We ran r²SCAN+rVV10 on the band of the O-H stretch of OH bonded to Si (one mode per cell) at the reacting site after the step O-HfCl3* + glycol → O-HfCl2(OCH2CH2OH)* + HCl (earlier: HfCl4 binds at O-H and loses Cl as HCl) on hydroxylated α-cristobalite SiO₂(101) (single silanols, 4.9 OH/nm²) (1.6 nm² per periodic cell) (remark: the product may have lower forms) and found that its mean length of the stretching bonds is 0.962 Å and its Cartesian force constant between the bond's two atoms (along the bond) is 49.6 eV/Å².